Computed values

1. Ne + Ni system (two neutral atoms in free space), lowest electronic state found, head-on collision, by centre-of-mass energy: scalar-relativistic r²SCAN (remark: not checked against measurements) minimum internuclear distance at a collision energy of 1 eV 1.762 angstrom, minimum internuclear distance at a collision energy of 3 eV 1.522 angstrom, minimum internuclear distance at a collision energy of 10 eV 1.269 angstrom, minimum internuclear distance at a collision energy of 30 eV 1.058 angstrom, minimum internuclear distance at a collision energy of 100 eV 0.819 angstrom, minimum internuclear distance at a collision energy of 300 eV 0.599 angstrom
2. an isolated pair of neutral Rb and I atoms, lowest electronic state found, head-on collision, by centre-of-mass energy: scalar-relativistic LDA (remark: not checked against measurements) minimum internuclear distance at a collision energy of 1000 eV 0.697 angstrom, minimum internuclear distance at a collision energy of 3000 eV 0.489 angstrom
3. Ge + Sr system (two neutral atoms in free space), lowest electronic state found, head-on collision, by centre-of-mass energy: scalar-relativistic LDA (remark: not checked against measurements) minimum internuclear distance at a collision energy of 1 eV 2.092 angstrom, minimum internuclear distance at a collision energy of 3 eV 1.917 angstrom, minimum internuclear distance at a collision energy of 10 eV 1.652 angstrom, minimum internuclear distance at a collision energy of 30 eV 1.386 angstrom, minimum internuclear distance at a collision energy of 100 eV 1.091 angstrom, minimum internuclear distance at a collision energy of 300 eV 0.835 angstrom
4. Nb + Ru system (two neutral atoms in free space), lowest electronic state found, head-on collision, by centre-of-mass energy: scalar-relativistic ωB97M-V (remark: not checked against measurements) minimum internuclear distance at a collision energy of 1 eV 1.610 angstrom, minimum internuclear distance at a collision energy of 3 eV 1.565 angstrom, minimum internuclear distance at a collision energy of 10 eV 1.465 angstrom, minimum internuclear distance at a collision energy of 30 eV 1.316 angstrom, minimum internuclear distance at a collision energy of 100 eV 1.106 angstrom, minimum internuclear distance at a collision energy of 300 eV 0.902 angstrom
5. Ba + Hg system (two neutral atoms in free space), lowest electronic state found, head-on collision, by centre-of-mass energy: scalar-relativistic LDA (remark: not checked against measurements) minimum internuclear distance at a collision energy of 1000 eV 0.783 angstrom, minimum internuclear distance at a collision energy of 3000 eV 0.577 angstrom
6. Ar + Sr system (two neutral atoms in free space), lowest electronic state found, head-on collision, by centre-of-mass energy: scalar-relativistic ωB97M-V (remark: not checked against measurements) minimum internuclear distance at a collision energy of 1000 eV 0.544 angstrom, minimum internuclear distance at a collision energy of 3000 eV 0.3702 angstrom
7. S + Re system (two neutral atoms in free space), lowest electronic state found, head-on collision, by centre-of-mass energy: scalar-relativistic ωB97M-V (remark: not checked against measurements; lacks spin-orbit coupling, which matters here) minimum internuclear distance at a collision energy of 1 eV 1.669 angstrom, minimum internuclear distance at a collision energy of 3 eV 1.613 angstrom, minimum internuclear distance at a collision energy of 10 eV 1.481 angstrom, minimum internuclear distance at a collision energy of 30 eV 1.298 angstrom, minimum internuclear distance at a collision energy of 100 eV 1.049 angstrom
8. Co + Ru system (two neutral atoms in free space), lowest electronic state found, head-on collision, by centre-of-mass energy: scalar-relativistic r²SCAN (remark: not checked against measurements) minimum internuclear distance at a collision energy of 1000 eV 0.601 angstrom, minimum internuclear distance at a collision energy of 3000 eV 0.4252 angstrom